DFT results

Within PBEsol+DMFT, CoCu₅ (P4/mmm) is found to have a maximum dynamically screened moment of a d shell in the paramagnetic state of 1.068 μ_B, an instantaneous d-shell moment (maximum over sites) of 1.624 μ_B and a quasiparticle mass enhancement of 2.688.
Within DFT (PBEsol), ZnO (R3m) (-1% biaxial strain in the (10-10) plane) is found to have a direction-averaged hole mass m_h (harmonic mean) of 0.397 m_e, an energy relative to the unstrained structure of 1.483 meV per atom and an average in-plane normal stress (+ tensile, − compressive) of -1.849 GPa. Measurements on unstrained ZnO (wurtzite, P63mc) find a hole mass of 0.59 m_e (single value).